1. PtCu3 intermetallic [Pmm2]: OFR2 reflectivity at 589 nm 62.34 %, n(589 nm) 2.523, optical extinction coefficient at a wavelength of 589 nm 3.793, n(193 nm) 1.342, optical extinction coefficient at a wavelength of 193 nm 1.665
2. barium strontium copper phosphide BaSrCuP2 [Cmc21], +1% equibiaxial strain in (001): DFT (PBEsol) volume 26.5 Å3/atom
3. MgSb4O8 [P-1]: MACE-MPA-0 (machine-learned potential) wavenumber of the lowest-lying optical phonon at the Brillouin zone centre (negative if imaginary) -157.6 cm^-1
4. cadmium copper iodide CdCu2I4 [I-42m]: GFN1-xTB (tight binding) effective mass of electrons 0.33 m_e